{"formula": "ordered AgIn0.5Ga0.5Te2", "sg": "No. 82", "xc": "r²SCAN+rVV10", "splitting of the top two valence bands [eV]": 0.05}
{"formula": "TaMoS4", "sg": "No. 6", "xc": "r²SCAN+rVV10", "average electron effective mass [m0]": 1.00}
{"formula": "Ca3AsP", "sg": "No. 14", "xc": "r²SCAN+rVV10", "linear pressure coefficient of Eg [meV/GPa]": 22.7, "calculated bandgap volume deformation potential αV [eV]": -1.00, "calculated logarithmic volume derivative of the minimum direct bandgap [eV]": -1.00, "bulk modulus −V(∂P/∂V) [GPa]": 43.8}
{"formula": "(SeBr3)(IBr2)", "sg": "No. 2", "xc": "r²SCAN+rVV10", "average Se Bader charge [e]": 0.63, "average I Bader charge [e]": 0.24, "average Br Bader charge [e]": -0.17}
{"formula": "Rb2InSb2", "sg": "No. 12", "xc": "r²SCAN+rVV10", "V/N [Å3/atom]": 37.3}
{"formula": "FrAsTeO6", "sg": "No. 149", "xc": "r²SCAN", "splitting of the top two valence bands [eV]": 0.06}
{"formula": "AcCu2Al", "sg": "R-3m", "xc": "r²SCAN", "width of the energy range where the principal components of Re ε differ in sign [eV]": 0.00, "mean ε2 over 800–2500 nm (interband only, no Drude term)": 32}
{"formula": "C18H16ClNO", "sg": "P21", "xc": "r²SCAN + spin-orbit coupling", "valence-band spin splitting [meV]": 0.00, "spin-splitting energy ΔE (CB) [meV]": 0.00}